Computed values

Within r²SCAN, Ti3W2C4N (Pmma) is found to have a magnetic moment of 0.00 μB per atom. Within r2SCANh, Ag15CuTa15NbO48 (R3) is found to have a magnetic moment of 0.00 μB per atom. BaBe2As2 (I4/mcm) was studied in r2SCAN+rVV10, where its magnetic moment equals 0.00 μB per atom. Zn3GeO2N2 (Pmc21) was studied in HSE06, where its magnetic moment equals 0.00 μB per atom. NiCuZnGa (F-43m) was studied in r²SCAN, where its magnetic moment equals 0.00 μB per atom. Within r2SCANh, Ag3CuIn2(SO4)6 (P-1) (remark: the magnetic order is undecided) is found to have a magnetic moment of 0.06 μB per atom. MnNb11As2Te14 (Pm) was studied in r²SCAN, where its magnetic moment equals 0.12 μB per atom. Within r²SCAN, ThPtGe (P63/mmc) is found to have a magnetic moment of 0.00 μB per atom. Within r2SCAN+rVV10, W3TeS5 (P321) is found to have a magnetic moment of 0.00 μB per atom. Sc4Ir3Hg2 (I4/mmm) was studied in r²SCAN, where its magnetic moment equals 0.00 μB per atom. GeAs (I41/a) was studied in r²SCAN, where its magnetic moment equals 0.00 μB per atom. Within r²SCAN, In36GaBi35O (Cm) is found to have a magnetic moment of 0.00 μB per atom. TiV7C8 (Fm-3m) was studied in r²SCAN, where its magnetic moment equals 0.00 μB per atom. Within r2SCAN+rVV10, Cu2Cd2Zn5GeS10 (Pmm2) is found to have a magnetic moment of 0.00 μB per atom. Within r²SCAN, Hf3Ti6Sn2C6Sb4 (P-31m) (remark: the magnetic order is undecided) is found to have a magnetic moment of 0.03 μB per atom. Within r²SCAN, La2Ni2Cu (Cmcm) is found to have a magnetic moment of 0.00 μB per atom. Within r2SCAN+rVV10, Na3In2AlTe6 (I-42d) is found to have a magnetic moment of 0.00 μB per atom. Ca2SnO4 (Pbam) was studied in r²SCAN, where its magnetic moment equals 0.00 μB per atom. WTeS (P63mc) was studied in r²SCAN, where its magnetic moment equals 0.00 μB per atom. NaBaSb (P-62m) was studied in r²SCAN, where its magnetic moment equals 0.00 μB per atom. Within HSE06, Na2Li2ZnTeO6 (Fddd) is found to have a magnetic moment of 0.00 μB per atom. Mg3V2O5 (C2/m) was studied in r2SCAN+U, where its magnetic moment equals 0.00 μB per atom. GdAl35N36 (P3m1) was studied in r²SCAN (remark: the magnetic order is undecided), where its magnetic moment equals 0.10 μB per atom. Li3FeO4 (P2/c) was studied in r2SCAN+U, where its magnetic moment equals 0.00 μB per atom. Within r²SCAN, Pd5Ge4 (R-3) is found to have a magnetic moment of 0.00 μB per atom. Within r2SCAN+rVV10, Cs2RbCuWTeS4 (P21/m) is found to have a magnetic moment of 0.00 μB per atom. Within r2SCAN+rVV10, Sc6CoTe2 (P-62m) (remark: the magnetic order is undecided) is found to have a magnetic moment of 0.18 μB per atom. Au2GaGe3As (Fmm2) was studied in r²SCAN, where its magnetic moment equals 0.00 μB per atom. Sc8Te7 (I4/mmm) was studied in r2SCAN+rVV10, where its magnetic moment equals 0.00 μB per atom. Within r²SCAN, B6AsP5 (C2) is found to have a magnetic moment of 0.00 μB per atom. TiGeO4 (Pmma) was studied in r2SCAN+U, where its magnetic moment equals 0.00 μB per atom. Within HSE06, MoGa2 (Cmcm) is found to have a magnetic moment of 0.00 μB per atom.